Simulation summary

* FrIn3 (I-4m2): r²SCAN average net Bader charge per Fr atom 0.69 e, average net Bader charge per In atom -0.23 e
* Hf3Zr2Al (Cmmm, #65): r²SCAN average net Bader charge per Hf atom 0.05 e, average net Bader charge per Zr atom 0.46 e, average net Bader charge per Al atom -1.06 e
* La5Pd5Au2 (C2/m, #12): r²SCAN average net Bader charge per La atom 1.49 e, average net Bader charge per Pd atom -1.08 e, average net Bader charge per Au atom -1.04 e
* Ca2Ir2In3Ga (Cm): r²SCAN average net Bader charge per Ca atom 1.39 e, average net Bader charge per Ir atom -1.61 e, average net Bader charge per In atom 0.11 e, average net Bader charge per Ga atom 0.12 e
* Cs3La2YSe6 (C2/m, #12): r²SCAN+rVV10 average net Bader charge per Cs atom 0.77 e, average net Bader charge per La atom 1.86 e, average net Bader charge per Y atom 1.98 e, average net Bader charge per Se atom -1.34 e
* CaZnBr4 (Cmcm): r²SCAN+rVV10 average net Bader charge per Ca atom 1.57 e, average net Bader charge per Zn atom 1.05 e, average net Bader charge per Br atom -0.65 e
* Pd3Pt2Cu6 (R-3m): r²SCAN average net Bader charge per Pd atom -0.22 e, average net Bader charge per Pt atom -0.33 e, average net Bader charge per Cu atom 0.22 e
* V6InSi (Pm-3, #200): r²SCAN average net Bader charge per V atom 0.43 e, average net Bader charge per In atom -1.18 e, average net Bader charge per Si atom -1.41 e
* HgSnAs2 (I-42d): r²SCAN+rVV10 average net Bader charge per Hg atom 0.13 e, average net Bader charge per Sn atom 0.82 e, average net Bader charge per As atom -0.47 e
* C10H10Br4I2N2O2U (P-1): r²SCAN+rVV10 average net Bader charge per Br atom -0.64 e
* Mg5Au6Sn (Cmmm): r²SCAN average net Bader charge per Mg atom 1.63 e, average net Bader charge per Au atom -1.43 e, average net Bader charge per Sn atom 0.41 e
* IrAgB (Fdd2): r²SCAN average net Bader charge per Ir atom -0.45 e, average net Bader charge per Ag atom 0.24 e, average net Bader charge per B atom 0.21 e
* V4Ru5Ir (C2/m): r²SCAN average net Bader charge per V atom 1.18 e, average net Bader charge per Ru atom -0.71 e, average net Bader charge per Ir atom -1.17 e
* ZrGa2Al (P4/mmm, #123): r²SCAN average net Bader charge per Zr atom 1.14 e, average net Bader charge per Ga atom -0.73 e, average net Bader charge per Al atom 0.31 e
* TlCrO4Br (C2/m, #12): r²SCAN average net Bader charge per Tl atom 1.61 e, average net Bader charge per Cr atom 2.22 e, average net Bader charge per Br atom -0.31 e, average net Bader charge per O atom -0.88 e
* Sc4Au5Zn (P4/mmm, #123): r²SCAN average net Bader charge per Sc atom 1.67 e, average net Bader charge per Au atom -1.42 e, average net Bader charge per Zn atom 0.43 e
* La8As3NS3 (R-3m, #166): r²SCAN+rVV10 average net Bader charge per La atom 1.51 e, average net Bader charge per As atom -1.81 e, average net Bader charge per N atom -1.88 e, average net Bader charge per S atom -1.55 e
* LiScIn2Br6 (P2_1/c, #14): r²SCAN+rVV10 average net Bader charge per Li atom 0.91 e, average net Bader charge per Sc atom 1.92 e, average net Bader charge per In atom 0.77 e, average net Bader charge per Br atom -0.73 e
* Ba2OIF (Cmme): r²SCAN+rVV10 average net Bader charge per Ba atom 1.53 e, average net Bader charge per O atom -1.41 e, average net Bader charge per I atom -0.80 e, average net Bader charge per F atom -0.86 e
* BaZn11Al (C2/m, #12): r²SCAN average net Bader charge per Ba atom 1.08 e, average net Bader charge per Zn atom -0.17 e, average net Bader charge per Al atom 0.76 e
* RbCuCl3 (C2/c, #15): r²SCAN+U average net Bader charge per Rb atom 0.89 e, average net Bader charge per Cu atom 1.01 e, average net Bader charge per Cl atom -0.63 e
* InGeWO6 (P4_2nm, #102): r²SCAN+U average net Bader charge per In atom 2.04 e, average net Bader charge per Ge atom 2.55 e, average net Bader charge per W atom 2.92 e, average net Bader charge per O atom -1.25 e
* Ti3Ir2Si3 (Cmcm, #63): r²SCAN average net Bader charge per Ti atom 1.42 e, average net Bader charge per Ir atom -2.14 e, average net Bader charge per Si atom 0.01 e
* La2MoSiO8 (P21/c): r²SCAN average net Bader charge per La atom 2.27 e, average net Bader charge per Mo atom 2.76 e, average net Bader charge per Si atom 3.30 e, average net Bader charge per O atom -1.33 e
* Sc5Ni4Ge6 (Immm, #71): r²SCAN average net Bader charge per Sc atom 1.55 e, average net Bader charge per Ni atom -0.48 e, average net Bader charge per Ge atom -0.97 e
* PbHfO3 (Pbam): r²SCAN average net Bader charge per Pb atom 1.38 e, average net Bader charge per Hf atom 2.71 e, average net Bader charge per O atom -1.36 e
* C13H16N2O2S (P-1): r²SCAN+rVV10 average net Bader charge per C atom 0.26 e, average net Bader charge per H atom 0.11 e, average net Bader charge per O atom -1.22 e, average net Bader charge per N atom -1.33 e, average net Bader charge per S atom 0.04 e
* Ba3La3Cu6O14 (Fmm2): r²SCAN average net Bader charge per Ba atom 1.55 e, average net Bader charge per La atom 2.12 e, average net Bader charge per Cu atom 1.07 e, average net Bader charge per O atom -1.25 e
* K3YAs2O6 (P-3m1, #164): r²SCAN average net Bader charge per K atom 0.84 e, average net Bader charge per Y atom 2.27 e, average net Bader charge per As atom 1.66 e, average net Bader charge per O atom -1.35 e
* Rh6AuIn5 (Cmmm, #65): r²SCAN average net Bader charge per Rh atom -0.54 e, average net Bader charge per Au atom -0.38 e, average net Bader charge per In atom 0.73 e
* ZrRh3Ga2 (P-3m1, #164): r²SCAN average net Bader charge per Zr atom 1.69 e, average net Bader charge per Rh atom -0.86 e, average net Bader charge per Ga atom 0.44 e
* Y3Co2In3 (C2/m, #12): r²SCAN average net Bader charge per Y atom 1.51 e, average net Bader charge per Co atom -0.86 e, average net Bader charge per In atom -0.94 e